DFT results

Calculations on CsOsBr$_6$ [R$\bar{3}$m, No. 166] (at 4 GPa) with rVV10+SOC (remark: doubtful: a missing or small moment may come from starting with too little spin, or none) yield a largest local spin magnetic moment μ$_{spin}$ of 0.953 μB. Calculations on IrPt$_4$Ag$_3$ [P3m1, No. 156] ((0001)-plane biaxial strain: +1.5%, cell clamped out of plane) with PBEsol (remark: doubtful) yield a largest local spin magnetic moment μ$_{spin}$ of 0.162 μB. Calculations on Sr$_2$Ca$_2$Cr$_3$O$_{10}$ [I4/mmm, No. 139] with PBE+U yield a largest local spin magnetic moment μ$_{spin}$ of 2.050 μB. Calculations on NpCuSe2 [P21/c] with LDA+SOC yield a largest local spin magnetic moment μ$_{spin}$ of 3.373 μB and a maximum absolute local orbital moment of 3.344 μB.